{"compound": "diamond cubic Si", "space_group": "Fd-3m", "system": "vanadium (V, which isn't a vacancy) on Si's site, charge -1, spin 1, about Td symmetry, nucleus: V with 4 Si at 2.44 to 2.45 Å, part of the defect and with the most spin", "method": "HSE", "remark": "transition-metal guests' couplings missed their lab check; the orbital term is left out, and may be large", "Fermi contact contribution to the ⁵¹V hyperfine coupling [MHz]": -29.7, "dipolar ⁵¹V hyperfine coupling T (A∥ = a_iso + 2T) [MHz]": 0.00}
{"compound": "cubic Cu", "space_group": "Fm-3m", "system": "arsenic on the copper sublattice at the γus configuration for (110) slip by 1/2[1-10]", "method": "r²SCAN", "remark": "not checked against measurements", "ΔE_seg (site adjacent to the fault plane, nearest position, negative = segregation favored) [eV]": -0.404}
{"compound": "amorphous SiO2 with 4.1 OH per nm²", "system": "reaction O-H* + O-Zr(NEtMe)3* → (O)2Zr(NEtMe)2* + HNEtMe (later ligand exchange; following O-H* + Zr(NEtMe)4 → O-Zr(NEtMe)3* + HNEtMe; the grafted Zr is bonded to one O of the surface), 1.45 nm² cell", "method": "r2SCAN+rVV10", "remark": "one patch of a glass that a learned potential made", "ZPE correction to Ea [eV]": -0.11}
{"compound": "free-standing (011) slab of polar orthorhombic (Pca21) ZrO2 with 8 cation layers", "system": "c as the polar axis, uptake of 3 H2O per surface plus transfer of 1 H⁺ from the positive to the negative surface, cell area 38 Å²", "method": "r2SCAN+rVV10", "remark": "not checked against measurements", "⟨d_bond⟩ in cation layer 1 from the P+ face [Å]": 2.124, "⟨d_bond⟩ in cation layer 2 from the P+ face [Å]": 2.160, "⟨d_bond⟩ in cation layer 3 from the P+ face [Å]": 2.148, "⟨d_bond⟩ in cation layer 4 from the P+ face [Å]": 2.148, "⟨d_bond⟩ in cation layer 5 from the P+ face [Å]": 2.148, "⟨d_bond⟩ in cation layer 6 from the P+ face [Å]": 2.148}
{"compound": "gaseous Si(OMe)3(OtBu)", "system": "name: (tert-butoxy)trimethoxysilane", "method": "ωB97M-V//ωB97X-D3(BJ)", "remark": "not checked against measurements", "IE_v [eV]": 10.10, "adiabatic ionization energy [eV]": 9.18}
{"compound": "gaseous TiCp(OH)3⁻", "system": "doublet, anion of: (cyclopentadienyl)trihydroxotitanium", "method": "ωB97X-D3(BJ)", "zero point energy (ZPE) [eV]": 3.340}
{"compound": "SiO2 on the polar faces of 4H-SiC (model 4)", "system": "C atom (bonded to 1 C at 1.60 Å and 3 Si at 1.88 to 1.92 Å; 1.2 Å from the defect's centre; 1.3 Å into the 4H-SiC from the interface at the Si face (0001) of 4H-SiC) at a regular C-C bond with added H (charge -1; 0.5 Å into the 4H-SiC from the interface at the Si face (0001) of 4H-SiC) in a stack", "method": "HSE06 ΔSCF", "remark": "atoms' shifts narrowly missed their lab check; one small model of the interface; the named bond stays whole, and another breaks", "C 1s binding energy shift with respect to the average in the interior of defect-free 4H-SiC [eV]": 0.06}
{"compound": "amorphous InGaZnO4", "system": "O atom (bonded to 1 In, 1 Ga and 2 Zn; 3.92 Å from the defect) at an O vacancy holding one H (charge -1; as H on metal; the missing O was bonded to 1 In, 1 Ga and 2 Zn; nearest metals Ga at 1.7 Å, Zn at 2.0 Å, Zn at 2.4 Å, In at 3.1 Å and Ga at 3.2 Å)", "method": "LAK on r2SCAN geometries", "remark": "such values missed their lab check; a learned potential made the glass; it may ionize in a larger cell; metals trap two of the electrons, and in HSE06 such forms are almost never as stable as charge +1", "¹⁷O quadrupole coupling C_Q (eQV_zz/h) [MHz]": 3.08}
{"compound": "an extra Ni atom in amorphous CaMgSi2O6", "system": "mean over cells' lowest sites", "method": "HSE06 on r2SCAN geometries", "remark": "not checked against measurements; a learned potential made the glass", "transition level ε(2+/+) measured from the VBM [eV]": 3.08, "transition level ε(+/0) measured from the VBM [eV]": 4.43, "transition level ε(0/−) measured from the VBM [eV]": 4.64}
{"compound": "gas-phase reaction SnMe3(SiCl3) → SnMe3 + SiCl3", "method": "r2SCAN-D4//PBE0-D3(BJ)", "ΔH_diss(298 K) of the bond [kJ mol⁻¹]": 266.4}
{"compound": "scandium and tantalum co-doped HfO2, monoclinic P21/c polymorph, 12.5% and 12.5% of cation sites respectively", "system": "zero stress, one Hf24Sc4Ta4O64 special quasirandom structure (SQS)", "method": "r2SCAN+rVV10", "mean strain-clamped static permittivity, electronic plus ionic": 18.3, "minimum principal value of the static relative permittivity tensor at fixed strain": 14.8, "intermediate principal static dielectric constant at constant strain": 19.1, "greatest principal value of the static relative permittivity tensor at zero strain change": 20.9}
{"compound": "NH2/H-terminated AlN(10-10) (one NH2 on each top-layer Al, one H on each top-layer N)", "system": "O atom (in ClMoO2; bonded to Mo; accepting an H bond from N; one of 2 alike) of the adsorbed product of the step N-H* + MoO2Cl2 → N-MoO2Cl* + HCl, surface concentration Γ = 1.08 nm⁻²", "method": "PBEsol ΔSCF on r2SCAN+rVV10 geometries", "remark": "not checked against measurements; the product may have lower forms", "chemical shift ΔEb of the oxygen 1s binding energy relative to oxygen bonded to molybdenum in MoO2Cl2 vapour [eV]": -4.08}
{"compound": "gaseous Si(CF3)2", "system": "name: bis(trifluoromethyl)silicon", "method": "binary-encounter-Bethe (BEB) theory on Hartree-Fock orbitals with an ωB97M-V threshold", "remark": "not checked against measurements", "σ_ion (total, electron impact, 100 eV) [Å²]": 10.8, "σ_ion (total, electron impact, 200 eV) [Å²]": 9.89, "σ_ion (total, electron impact, 500 eV) [Å²]": 6.54, "σ_ion (total, electron impact, 1000 eV) [Å²]": 4.17}
{"compound": "N_O defect in a-In-Zn-O (In/Zn = 1/2)", "system": "oxygen position formerly bound to one zinc (1.88 Å) and two indium atoms (2.03, 2.05 Å)", "method": "HSE06 (relaxed in HSE06)", "remark": "a learned potential made the glass; not checked against measurements, and a related check on crystals missed; one site in one model", "U_eff [eV]": 0.05}
{"compound": "surface decomposition of SiI4* to SiI3* + I* on the Si termination of NiSi2(111)", "method": "harmonic transition-state theory on r2SCAN+rVV10//rev-vdW-DF2", "remark": "the same calculation in rev-vdW-DF2 missed its lab check on barriers", "log10 of the reverse rate constant in s⁻¹ at 300 °C, per site at unit coverages": -0.8, "log10 of the reactive sticking coefficient at 300 °C": 0.0}
{"compound": "solid MgCl2", "space_group": "R-3m", "system": "etch reaction MgCl2(s) + DME(g) → MgCl2(DME)(g) (DME = 1,2-dimethoxyethane)", "method": "rev-vdW-DF2//r2SCAN+rVV10", "remark": "only r2SCAN+rVV10 has a lab check's verdict", "total reaction energy per atom removed [eV]": 0.73}
{"compound": "a-Si3N4 slab terminated by NH2 (4.3 nm⁻²) and NH (4.3 nm⁻²)", "system": "reaction Ru(dmbd)(CO)3 → Ru(dmbd)(CO)2* + CO (Ru(dmbd)(CO)3 = tricarbonyl(2,3-dimethylbutadiene)ruthenium) at a full inhibitor layer of butanal (bound by butanal → C4H8O*; 0.9 per nm²), 1.16 nm² surface unit cell", "method": "ωB97M-V//r2SCAN+rVV10", "remark": "not checked against measurements; from a constrained structure, not a true saddle; its edge-sharing tetrahedra may be unusually reactive; one patch of a glass that a learned potential made; the constraint may raise the top; the slab has a lower form; the true top may be higher", "ETS relative to the separated reactants [eV]": 0.91, "transition-state energy relative to the adsorbed state [eV]": 1.77, "ΔETS = ETS(with inhibitor) − ETS(without inhibitor), best site on each surface [eV]": -0.33}
{"compound": "amorphous InGaO_x (In/Ga = 2/1)", "system": "O atom (bonded to 3 In and 1 Ga at 1.82 to 2.38 Å), pristine structure from quench run 2", "method": "r2SCAN with semicore states", "remark": "such values missed their lab check; a learned potential made the glass; the sign means little, as η is near 1", "¹⁷O quadrupole coupling C_Q (eQV_zz/h) [MHz]": 2.88}
{"compound": "one rhodium atom on an unsupported, defect-free monolayer of 1T-ZrS2", "system": "transition state for permeation through the layer", "method": "r2SCAN+rVV10", "E_def of the sheet [eV]": 3.14}
{"compound": "zinc-blende SiGe", "system": "germanium self-interstitial, an ordered alloy, charge +1, spin 1/2, about Cs symmetry, nucleus: Si with 4 Ge at 2.40 to 2.51 Å and 1 Si at 2.44 Å, 2.44 Å from the atom with the most spin, mean of 2 alike", "method": "HSE", "remark": "this charge is never the stable one; the isotropic part lacks core polarization", "isotropic hyperfine constant a(²⁹Si) [MHz]": -43.9, "axial spin-dipolar term b of the ²⁹Si A-tensor (A∥ = a_iso + 2b) [MHz]": -2.12}
{"compound": "Ti2AlC", "space_group": "P63/mmc", "system": "O migration by the interstitial mechanism, in the fastest direction, within the (001) plane", "method": "r2SCAN + harmonic transition-state theory", "remark": "not checked against measurements; one saddle of the network is mostly a move of host atoms, with an assumed prefactor; reaching this path from the most stable site may cost more", "log₁₀[D(100 °C)/(m² s⁻¹)]": -25.3, "log₁₀[D(400 °C)/(m² s⁻¹)]": -16.6, "log₁₀[D(800 °C)/(m² s⁻¹)]": -12.6, "diffusion activation energy Q (from the slope of the Arrhenius plot at 400 °C) [eV]": 1.45, "log₁₀ of the diffusivity prefactor in m²/s at 400 °C": -5.8}
{"compound": "Ru(CO)5 adsorbed on Ru(0001) with an H precoverage of 10.1 nm⁻²", "system": "1.59 nm² surface supercell", "method": "optB88-vdW//rev-vdW-DF2", "remark": "the same calculation in rev-vdW-DF2 missed its lab check on clean surfaces; a ligand is bound by another atom than usual; an adsorbed state may be short-lived; it may split as it lands; the search may have missed a lower arrangement of the layer", "E_ads (negative if bound) [eV]": -3.62}
{"compound": "CH3CH2CHC(ads) → CH2CH2CHC(ads) + H(ads) on the Ir(211) surface", "method": "harmonic transition-state theory on RPBE//rev-vdW-DF2", "log10 of the rate constant of the forward reaction in s⁻¹ at 200 °C": 7.5, "log10 of the rate constant of the forward reaction in s⁻¹ at 300 °C": 8.3, "log10 of the rate constant of the forward reaction in s⁻¹ at 400 °C": 8.9, "log10 of the reverse rate constant in s⁻¹ at 300 °C, per site at unit coverages": 8.1}
{"compound": "free-standing (111) slab of polar orthorhombic (Pca21) Hf0.5Zr0.5O2 with 3 cation layers", "system": "polarization along the c axis, alternating Hf/Zr layers, OH⁻ added to the positive side and H⁺ to the negative side, 1 of each per 45 Å² surface cell", "method": "r2SCAN+rVV10", "remark": "not checked against measurements; sensitive to the arrangement of H; the k-mesh can miss a band edge", "ionization potential of the positively poled surface [eV]": 6.57, "ionization potential (IP) of the negative polar face [eV]": 6.15, "χ (P⁺ surface) [eV]": 2.36, "electron affinity of the negative polar surface [eV]": 1.93, "calculated VBM–CBM gap (counting any surface states) [eV]": 4.21}
{"compound": "clean RuO2(110)", "system": "reaction SiMe3(NMe2) → SiMe3* + NMe2* (dissociative adsorption), surface cell area 1.18 nm²", "method": "rev-vdW-DF2//r2SCAN+rVV10", "remark": "r2SCAN+rVV10 missed its lab check on barriers; a higher saddle may lie on the way; its electronic state is in doubt; r2SCAN+rVV10's magnetism here may be an artefact", "forward reaction barrier from the adsorbed state [eV]": 0.90, "ETS relative to separated reactants [eV]": -0.73, "reverse barrier height Eb,rev [eV]": 2.23, "ΔE‡_overall, largest rise from any state to a subsequent one [eV]": 0.90}
{"compound": "tricarbonyl(2,3-dimethylbutadiene)ruthenium adsorbed on bare Mo(110)", "system": "coverage 0.89 per nm², reacted: split into RuC8H10O2 (on Mo) and CO (on Mo), 1 Ru-C bond opened", "method": "vdW-DF2", "remark": "the same calculation in r2SCAN+rVV10 missed its lab check; other products may be lower", "E_ads for reactive adsorption from the gas phase (negative if exothermic) [eV]": -3.01}
{"compound": "hydroxylated monoclinic HfO2(-111) surface (2.3 terminal OH/nm², 2.3 bridging OH/nm²)", "system": "O atom (in C5MoO5; bonded to C; O-C 1.15 Å) of the adsorbed product of the step Mo(CO)6 → Mo(CO)5* + CO, surface concentration Γ = 0.76 nm⁻²", "method": "r2SCAN on r2SCAN+rVV10 geometries", "remark": "the product may have lower forms", "Q_Bader of O (ground state) [e]": -1.15, "Bader atomic charge q(O) in the core-hole final state, hole charge counted [e]": -0.68, "change in adsorbate Bader electron population from the ground state to the core-hole state (overestimates electron transfer)": 0.15}
{"compound": "orthorhombic intermetallic Pt2Al", "space_group": "Pmma", "system": "r2SCAN-relaxed structure, b < c < a", "method": "LAK", "G/A (ballistic) across (001) [×10¹⁵ S/m²]": 0.112, "G/A (ballistic) across (100) [×10¹⁵ S/m²]": 0.141, "G/A (ballistic) across (010) [×10¹⁵ S/m²]": 0.163, "G/A (ballistic) across (110) [×10¹⁵ S/m²]": 0.164, "G/A (ballistic) across (101) [×10¹⁵ S/m²]": 0.118, "G/A (ballistic) across (011) [×10¹⁵ S/m²]": 0.155}
{"compound": "Si(NH2)3-NHSiH3 + 2 HF reaction in water (Si–N cleavage, silicon nitride cluster model)", "system": "explicit solvation by 3 extra waters, 1 molar etchant in preassociated form, associative channel", "method": "ωB97M-V/C-PCM//B3LYP-D4", "remark": "this method missed its lab check", "ΔG(INT3, adduct) vs. separated reactants at 25 °C [kJ mol⁻¹]": -86.6, "G_rel of the 4th intermediate (adduct, 25 °C, separated reactants as reference) [kJ mol⁻¹]": -44.5, "ΔG (separated reactants → TS5, H transfer, T = 25 °C) [kJ mol⁻¹]": -43.9, "relative Gibbs energy of intermediate 5 (adduct, 25 °C, separated reactants = 0) [kJ mol⁻¹]": -53.6, "Gibbs energy ΔG of transition state 6 (silicon–nitrogen bond cleavage) at 25 °C referenced to the reactants at infinite separation [kJ mol⁻¹]": -44.6, "ΔG(separated reactants → product complex) at 25 °C [kJ mol⁻¹]": -93.6}
{"compound": "supported Sb_6 cluster on a single layer of WSe2", "system": "most favorable stacked or standing-up configuration", "method": "r2SCAN+rVV10", "d_min(Sb-Sb) in the cluster [Å]": 2.85, "nearest-neighbour distance to surface Se [Å]": 3.70, "cluster charge by Bader (QTAIM) partitioning [e]": 0.09, "cluster net spin magnetic moment from Hirshfeld analysis [μB]": 0.0, "E_adh (vs. isolated cluster at its as-adsorbed geometry, positive if bound) [eV]": 0.87}
{"compound": "gas-phase reaction Ni(CO)3(PH3) → Ni(CO)3 + PH3", "method": "PBE0-D3(BJ)", "remark": "this method missed its lab check", "ΔH_diss(298 K) of the bond [kJ mol⁻¹]": 95.4, "entropy change of the reaction at 298 K and 1 bar [J/(mol K)]": 143}
{"compound": "a-Ta2O5 with a surface OH coverage of 4.7 per nm²", "system": "reaction [C4H9S]* + Ru(tmm)(CO)3 → [C4H9S]Ru(tmm)(CO)2* + CO (Ru(tmm)(CO)3 = tricarbonyl(trimethylenemethane)ruthenium) at a full inhibitor layer of butanethiol (bound by BuSH + OH* → C4H9S* + H2O; 3.1 per nm²), less one molecule per cell,, at a gas pressure of 10 Pa, in a 1.27 nm² simulation cell", "method": "transition-state theory on optB88-vdW//r2SCAN+rVV10", "remark": "not checked against measurements; an unconfirmed saddle; one patch of a glass that a learned potential made; the slab has a lower form; with estimated vibrations", "log10 of the net rate per site in s⁻¹ at 150 °C, for this reaction in the absence of competing ones": -10.9, "log10 of the net rate per site in s⁻¹ at 250 °C, for this reaction in the absence of competing ones": -8.7, "log10 of the net rate per site in s⁻¹ at 350 °C, for this reaction in the absence of competing ones": -7.5}